TiAl7 (space group C2/m), neutral Al vacancy (V_Al) (site 4 of 4), 32-atom cell by SCAN+rVV10 -> average DOS within approximately ±0.4 eV of the Fermi level 0.494 states/eV per atom
tetradymite-type Bi2Se2Te, Cl substituting for Te (Cl_Te), 1 in 7 by HSE06+D3(BJ) (remark: doubtful: it includes the strain energy of another functional's geometry) -> substitution energy E_sub -0.45 eV
InSnBi(110) slab (space group F-43m), 12.9 Å film by GGA-PBEsol -> surface energy σ 0.34 J/m²
Ti3AlC (space group R-3m) by GGA-PBEsol -> average DOS within approximately ±0.4 eV of the Fermi level 0.661 states/eV per atom
Sc4CS3(100) slab (space group I4/mmm), 12.6 Å film by r2SCAN meta-GGA -> surface energy σ 0.70 J/m²
CdO (cadmium monoxide) (space group Pm-3n) by DFT-LDA -> calculated band gap 0.18 eV [expt.: CdO (rock-salt, Fm-3m): band gap = 0.8 eV (298 K, indirect)]
Zn2TaNb3N8 (space group R-3m) by r2SCAN meta-GGA (remark: doubtful: the cell and its end members may not have kept one structure) -> ΔE_mix vs. Fd-3m ZnTa2N4 and Fd-3m ZnNb2N4 0.632 meV atom⁻¹
Nb3Al2C (space group P4132) by PET-OMAD-S (machine-learned potential) -> heat of formation -0.50 eV atom⁻¹